Co2Pt2NiAl (C2/m) by r²SCAN => atomic volume 13.0 Å3/atom
CaLa2CoBi (P2/m), barium replacing lanthanum, site fraction 1/12 by HSE12s => density of states within about 0.4 eV of the Fermi energy 0.478 states/eV per atom
Hf3Au2CuAl3 (P31m), neutral aluminum-on-hafnium antisite, calculated in a cell of 27 atoms by r²SCAN => average displacement of first-nearest-neighbor atoms away from the defect site -0.009 Å, maximum host-atom displacement Δr_max 0.085 Å
Fe3Ge (Pm-3m), (311) slab, 4.3 Å thick layer by HSE (remark: doubtful: it includes the strain energy of another functional's geometry) => surface energy per unit area 1.68 J/m²
K2FeC4O4 (Fddd), rhenium replacing iron, site fraction 1/4 by GGA-PBEsol => net magnetic moment of the simulation cell (spin only) 0.996 μ_B, largest on-site spin moment 0.043 μ_B
LaPdSi (I41md) by GGA-PBEsol => lowest ω_opt(Γ) (< 0 if imaginary) 72.29 cm^-1
La2Fe2Al2C (C2/m), (010) slab, 8.4 Å thick layer by r²SCAN+rVV10 => surface energy per unit area 1.85 J/m²
CeRuSn (C2/m), (001) slab, 9.6 Å thick layer by r²SCAN => surface energy per unit area 1.19 J/m²
Au2AgIn (I-4m2), (100) slab, 6.1 Å thick layer by HSEsol+SOC => WF 4.52 eV
FeSi-type PtAl, silver replacing platinum, site fraction 1/16 by GGA-PBEsol => energy of substitution 1.55 eV
HfNiGe (Pnma), (100) slab, 6.4 Å thick layer by HSE => calculated band gap Eg 0.00 eV
Ag12InSn3 (P4/mmm) by GGA-PBEsol => density of states within about 0.4 eV of the Fermi energy 0.318 states/eV per atom